DFT results

Calculations on the gas-phase reaction GaMe2(NHiPr) → GaMe2 + NHiPr with a collision-limit estimate on ωB97M-V//PBE0-D3(BJ) (remark: not checked against measurements) yield a log10 of an upper bound on the high-pressure rate constant in s⁻¹ at 200 °C of -20.2, a log10 of an upper bound on the high-pressure rate constant in s⁻¹ at 300 °C of -13.2 and a log10 of an upper bound on the high-pressure rate constant in s⁻¹ at 400 °C of -8.2.

With BEEF-vdW on rev-vdW-DF2 geometries, we obtain for an ordered monolayer of the aminosilane C16H21NSi (O-H* + R-SiMe2(NMe2) → O-SiMe2R* + HNMe2, R = biphenyl-4-yl) on hydroxylated α-Al2O3(0001), with 15.3 bridging OH per nm² (remark: this kind of calculation missed its lab check; at one density or more, includes a rearrangement of the surface) a most stable coverage by energy per molecule (among 2.04, 2.56 and 3.41) of 2.04 molecules/nm².